crystal, functional, remark, result, lab value
amorphous Al2Be2O5 on GaN, r2SCAN with hybrid band edges, a learned potential made the glass; this method failed a lab check: barrier for electrons, electron barrier 2.78 eV, -
V(110) bonded to baddeleyite-structured ZrO2(001), r2SCAN+rVV10 with HSE06 band edges, -, electron barrier 0.917 eV, -
Cmcm ScSi(010) on Amm2 BaTiO3(010), r2SCAN+rVV10 with HSE06 band edges, this method failed a lab check: a barrier's change between two metals on one substrate, electron barrier 0.163 eV; hole barrier 3.35 eV, -
Fe(110) bonded to ZrSiO4(100), r2SCAN+rVV10 with HSE06 band edges, -, electron barrier 1.93 eV, -
Hf2La2O7–GaN interface, r2SCAN with hybrid band edges, a learned potential made the glass; this method failed a lab check: barrier for electrons, electron barrier 1.92 eV, -
cubic SrF2(110) with a cubic FeCo(110) overlayer, r2SCAN+rVV10 with HSE06 band edges, this method failed a lab check: a barrier's change between two metals on one substrate, electron barrier 2.66 eV; hole barrier 6.41 eV, -
fluorite CaF2(111) with an antifluorite Ir2P(111) overlayer, r2SCAN+rVV10 with HSE06 band edges, this method failed a lab check: a barrier's change between two metals on one substrate, electron barrier 3.70 eV; hole barrier 5.79 eV, -
Ti on Ga2AsSb(110), r2SCAN with HSE06 band edges, this method failed a lab check: a barrier's change between two contacts on one III–V crystal; this method failed a lab check: a barrier's change between two nitrides or other such compounds on Si or Ge, electron barrier 0.0910 eV; hole barrier 0.321 eV, -
hexagonal GaN(10-10) with a fcc Al(100) overlayer, r2SCAN+rVV10 with HSE06 band edges, this method failed a lab check: a barrier's change between two metals on one substrate, electron barrier 0.945 eV; hole barrier 2.25 eV, "Al on GaN: Schottky barrier for electrons 0.8 eV (n-type, chemically cleaned, air-exposed, SXPS), Schottky barrier for holes 2.5 eV (chemically cleaned, air-exposed surface, SXPS)"
orthorhombic BaCu2Se2(100) with a cubic VN(100) overlayer, r2SCAN+rVV10 with HSE06 band edges, this method failed a lab check: a barrier's change between two metals on one substrate, electron barrier 0.752 eV; hole barrier 0.938 eV, -
antifluorite Li2O(111) with a fluorite-type NiSi2(111) overlayer, r2SCAN+rVV10 with HSE06 band edges, this method failed a lab check: a barrier's change between two metals on one substrate, electron barrier 2.71 eV; hole barrier 3.96 eV, -
"P63/mmc Co(0001) on F-43m GaP(111)A, fit 2", r2SCAN+rVV10 with HSE06 band edges, this method failed a lab check: a barrier's change between two metals on one substrate, electron barrier 1.65 eV; hole barrier 0.567 eV, -
hexagonal AlN(10-10) with a cubic LiZn(100) overlayer, r2SCAN+rVV10 with HSE06 band edges, this method failed a lab check: a barrier's change between two metals on one substrate, electron barrier 2.72 eV; hole barrier 2.92 eV, -
Fm-3m Al(111) on Pnma Mg2SiO4(010), r2SCAN+rVV10 with HSE06 band edges, this method failed a lab check: a barrier's change between two metals on one substrate, electron barrier 1.79 eV; hole barrier 4.99 eV, -
V3Si/ZnSe(110) contact, r2SCAN with HSE06 band edges, this method failed a lab check: a barrier's change between two contacts on one III–V crystal; this method failed a lab check: a barrier's change between two nitrides or other such compounds on Si or Ge, electron barrier 0.904 eV; hole barrier 1.39 eV, -
R-3c Ni3C(01-12) on F-43m BAs(110), r2SCAN+rVV10 with HSE06 band edges, this method failed a lab check: a barrier's change between two metals on one substrate, electron barrier 1.36 eV; hole barrier 0.394 eV, -